Calculated properties

| Compound | Symmetry | Case | Method | Remark | Result |
|---|---|---|---|---|---|
| IrCu7 | Pmmm | - | PET-MAD-S 1.6 (machine-learned potential) | - | volume per atom 11.9 Å³ per atom |
| ordered Zr$_{1.5}$Ti$_{0.5}$V$_{3}$Ir | R3m, rhombohedral | - | r²SCAN | - | near-Fermi-level density of states (DOS, window half-width ≈ 0.4 eV) 0.747 states/eV per atom; modulus of rigidity (Hill average) 76.45 GPa; polycrystalline Young's modulus (Hill) 202.2 GPa; mixing energy relative to Zr$_{2}$V$_{3}$Ir and Ti$_{2}$V$_{3}$Ir in the R$\bar{3}$m structure 6.529 meV per atom; VRH Poisson's ratio 0.322; v$_{L}$ (polycrystal) 5.793 km/s |
| 1T-NbS2 | P-3m1 | Se substituting for S, 5.56% Se | HSE06+D3(BJ) | doubtful: the cells may differ in a second way, such as a distortion that only some of them made, so their differences needn't come from the stated change | near-Fermi-level density of states (DOS, window half-width ≈ 0.4 eV) 0.298 states/eV per atom |
| Co1 Ge1 Ti1 | P6$_{3}$mc, hexagonal | (10$\bar{1}$0) facet, d$_{slab}$ = 13.7 Å | r²SCAN | - | mean NN distance 2.395 Å; slab thickness between the outermost nuclei 12.68 Å; minimum interatomic distance 2.336 Å |
| ordered AlAs$_{0.25}$Sb$_{0.75}$ | P3m1, trigonal | (11$\bar{2}$0) facet, d$_{slab}$ = 4.3 Å | LDA | - | ionization potential (IP) 5.39 eV |
| C4 N4 Ta1 Zr7 | Pm, monoclinic | Bi$_{\mathrm{Zr}}$ defect (site 3 of 7), substitution level 1/21 | HSEsol | - | near-Fermi-level density of states (DOS, window half-width ≈ 0.4 eV) 0.226 states/eV per atom |
| Ag3 Au3 In5 Pd3 Sn1 | R3, rhombohedral | - | PBEsol | - | formation energy per atom -0.22 eV atom⁻¹ |
| TaW5As6 | Amm2 | - | HSE06 | doubtful: it includes the strain energy of another functional's geometry | formation energy per atom 0.04 eV atom⁻¹ |
| Mo2 Ru1 Te4 | P$\bar{1}$, triclinic | (100) facet, d$_{slab}$ = 13.8 Å | r²SCAN | - | γ$_{surf}$ 0.24 J/m² |
| BaGa2B2O7 | Cmcm | neutral Ga vacancy, 24-atom cell, from the pure elements | r²SCAN | - | E$_{f}$ 10.31 eV |
| As2 Sn2 Sr1 | R$\bar{3}$m, rhombohedral | (11$\bar{2}$0) facet, d$_{slab}$ = 8.4 Å | PET-MAD-S 1.6 (machine-learned potential) | - | γ$_{surf}$ 0.58 J/m² |
| ordered Cd$_{0.8}$Zn$_{0.2}$S$_{0.2}$Te$_{0.2}$Se$_{0.6}$ | C2, monoclinic | - | HSE06 | doubtful: it includes the strain energy of another functional's geometry | mixing energy relative to Cd$_{4}$ZnSTe$_{4}$ and Cd$_{4}$ZnSSe$_{4}$ in the Imm2 structure 5.684 meV per atom |
| ordered GaP$_{0.2}$As$_{0.4}$Sb$_{0.4}$ | I$\bar{4}$m2, tetragonal | (100) facet, d$_{slab}$ = 8.2 Å | HSE06 | - | mean NN distance 2.461 Å; slab thickness between the outermost nuclei 7.248 Å; minimum interatomic distance 2.335 Å |
| Ru3P2 | P-3m1 | neutral Ru-on-P antisite, 30-atom cell | GAM | - | near-Fermi-level density of states (DOS, window half-width ≈ 0.4 eV) 0.621 states/eV per atom |
| Ir1 Ti1 V2 | F$\bar{4}$3m, cubic | - | vdW-DF2 | - | near-Fermi-level density of states (DOS, window half-width ≈ 0.4 eV) 0.842 states/eV per atom |
| ordered Hf$_{0.6}$Ti$_{0.4}$N | I4/mmm, tetragonal | - | PBEsol+DMFT | - | maximum PM-phase persistent d-shell moment 0.168 μ_B; maximum instantaneous local moment of a d shell 1.465 μ_B; quasiparticle mass renormalisation 1.185 |
| Ru3Pt | P63/mmc | Ag substituting for Ru, 1 in 18 | r²SCAN | - | near-Fermi-level density of states (DOS, window half-width ≈ 0.4 eV) 1.071 states/eV per atom |
| lithium sodium carbonate (NaLiCO$_{3}$) | P6$_{3}$/mmc, hexagonal | - | SevenNet-l3i5+D3(BJ) (machine-learned potential) | - | maximum phonon frequency at Γ (simulation cell) 1453 1/cm |
| In2Ti2O7 | C2/m | - | HSE06 | - | computed maximum gap around the Fermi energy 4.841 eV; computed highest occupied to lowest unoccupied eigenvalue gap 4.841 eV |
| L12 Pt$_{3}$Ag | - | (311) facet, d$_{slab}$ = 7.1 Å | LDA | - | computed band-gap energy 0.00 eV |
| Mg8 Pd2 Sn3 | Cmmm, orthorhombic | neutral V$_{\mathrm{Mg}}$ defect (9-fold site), 26-atom supercell, referenced to the pure elements | SCAN | doubtful: it includes the strain energy of another functional's geometry | E$_{f}$ 0.89 eV |
| ordered Cd$_{0.375}$Zn$_{0.625}$S$_{0.625}$Se$_{0.375}$ | Pm, monoclinic | Bi$_{\mathrm{Se}}$ defect (next to 3 Cd and 1 Zn), substitution level 1/6 | r²SCAN | - | cell length a 6.950 Å; lattice constant b 3.981 Å; c lattice constant 13.62 Å; doped-site bond distance d$_{avg}$, averaged over the 4 nearest neighbours 2.741 Å; change in cell volume per atom 1.565 % |
| Ni3AuZn2 | P4/mmm | (110) surface, 4.0 Å film | vdW-DF-cx | - | computed band-gap energy 0.00 eV |
| In1 N1 Sm3 | Pm$\bar{3}$m, cubic | - | HSE06 | - | largest local spin magnetic moment μ$_{spin}$ 5.110 μ_B |